Computed values

Formula	Space group	System	Theory	Remark	Hf-177 isotropic HFCC [MHz]	Dipolar ¹⁷⁷Hf hyperfine coupling constant T (A∥ = a_iso + 2T) [MHz]
monoclinic HfO2	P21/c	Mn on Hf's site, charge +1, spin 2, about C1 symmetry, nucleus: Hf with 7 O at 2.04 to 2.22 Å, 3.1 Å from the atom with the most spin	PBEsol on HSE06 geometries	hardly checked against measurements for such a metal; the ground state is unsure; the isotropic part lacks core polarization	7.21	0.50